Task: estimate the SOGGA11-X result for RbNa2P (Pmmn).
Answer: theoretical bandgap energy 2.1 eV

Q: What does PBEsol give for Sc₄CoAg₃ (P4/mmm, No. 123) (+3.6% uniaxial strain along [001])?
A: The theoretical bandgap energy is 0.0 eV.

Q: What does HISS give for Sc₄TiCd₅ (P4/mmm, No. 123) (+1% biaxial strain in the (110) plane, other dimensions held)?
A: The theoretical bandgap energy is 0.0 eV.

Task: estimate the LDA result for Ti₅In₂ (C2/m, No. 12).
Answer: theoretical bandgap energy 0.0 eV

Q: What does HSE06+D3 give for ZrTeSe₄ (C2/m, No. 12) (-3% biaxial strain in the (100) plane)?
A: The theoretical bandgap energy is 0.9 eV.

Task: estimate the evGW0@PBEsol result for C₅H₅ClIN (P2₁/m, No. 11) (-2.25% uniaxial strain along [001]).
Answer: theoretical bandgap energy 4.8 eV

Q: What does r2SCAN give for YScN₂ (R3̄m, No. 166)?
A: The theoretical bandgap energy is 0.4 eV.

Q: What does GW (G₀W₀@r2SCAN) give for Zr3TiO8 (I-42m) (+1.6% biaxial strain in the (001) plane, other dimensions held)?
A: The theoretical bandgap energy is 5.2 eV.

Task: estimate the evGW0@r2SCAN result for CaSrTi₂O₆ (I4̄2m, No. 121) (at 4 GPa).
Answer: theoretical bandgap energy 4.3 eV

Task: estimate the rSCAN result for Ca₃Mg₂Li₂P₄ (P3̄m1, No. 164).
Answer: theoretical bandgap energy 1.5 eV

Q: What does PBEsol give for MgHg3Se3Te (Amm2)?
A: The theoretical bandgap energy is 0.0 eV.

In experiments on unstrained USb2 (P4/nmm), the band gap is 0 eV (a metal, no gap).
Task: estimate the HSE06 result for USb₂ (uranium diantimonide) (P4/nmm, No. 129) (+1.5% uniaxial strain along [110]).
Answer: theoretical bandgap energy 0.0 eV

Q: What does HSE06 give for PuPd2Si2 (I4/mmm) (+1.6% biaxial strain in the (110) plane)?
A: The theoretical bandgap energy is 0.0 eV.

Task: estimate the HSE06 result for Pb₃Sn₃Se₄Te₂ (C2/m, No. 12) (+4.5% shear strain between [010] and [001]).
Answer: theoretical bandgap energy 0.0 eV

Task: estimate the HSE06 result for BaSrPbF₆ (Imm2, No. 44) (+2% uniaxial strain along [100]).
Answer: theoretical bandgap energy 6.4 eV

Q: What does r2SCAN give for MgCuAlTe₃ (Cm, No. 8)?
A: The theoretical bandgap energy is 1.3 eV.

Q: What does rev-vdW-DF2 give for CuSb2Se6 (C2/m)?
A: The theoretical bandgap energy is 0.0 eV.

Task: estimate the r2SCAN result for Sc₂ZrNiCu₂Al₃ (Amm2, No. 38) (+2.25% biaxial strain in the (100) plane).
Answer: theoretical bandgap energy 0.0 eV

Task: estimate the MVS result for ordered Ta₀.₅Nb₀.₅N (Pmm2, No. 25) (Pmm2 order with 25% unlike pairs).
Answer: theoretical bandgap energy 0.0 eV

Task: estimate the HSE06 result for HfZr₂Ni₄Ge₄ (Immm, No. 71) (-1% uniaxial strain along [100]).
Answer: theoretical bandgap energy 0.0 eV

Task: estimate the TM result for BeCu₄S₅ (R3m, No. 160).
Answer: theoretical bandgap energy 0.0 eV

Q: What does GFN1-xTB (tight binding) give for a 2D form of GaB₃N₂P₂ (+2% uniaxial strain in its plane, at right angles to a shortest lattice vector, other dimensions held)?
A: The theoretical bandgap energy is 1.2 eV.

Task: estimate the TASK result for MoInO₂ (R3̄m, No. 166).
Answer: theoretical bandgap energy 0.0 eV

Task: estimate the r2SCAN result for V₃Mo₃Ge₂ (Pmm2, No. 25).
Answer: theoretical bandgap energy 0.0 eV

Task: estimate the SCAN result for Ir₂Rh₃Ag (P3m1, No. 156) (-0.75% uniaxial strain along [0001]).
Answer: theoretical bandgap energy 0.0 eV

Task: estimate the r2SCAN result for KAlSe₂ (I4/mcm, No. 140).
Answer: theoretical bandgap energy 3.6 eV

As measured, unstrained Pt3In (Cu3Au type, Pm-3m) has a band gap of 0 eV (a metal, no gap).
Q: What does HSE06 give for L12 Pt₃In (Pm3̄m, No. 221) (-1.6% uniaxial strain along [110])?
A: The theoretical bandgap energy is 0.0 eV.

Q: What does HSE06+D3 give for PdTe₂Br₆ (P1̄, No. 2) (remark: doubtful: it relaxed to a cell whose proportions differ from the given one's by over 8%)?
A: The theoretical bandgap energy is 2.1 eV.

Q: What does HISS give for VO (vanadium monoxide) (I4̄m2, No. 119)?
A: The theoretical bandgap energy is 0.0 eV.

Task: estimate the evGW0@r2SCAN result for CH3SiNO (Pnma) (at 2 GPa).
Answer: theoretical bandgap energy 9.1 eV

Q: What does LDA+SOC give for Sc₂TiGe (Cmcm, No. 63)?
A: The theoretical bandgap energy is 0.0 eV.

Task: estimate the LDA result for In₃AlP₃As (Cm, No. 8).
Answer: theoretical bandgap energy 0.8 eV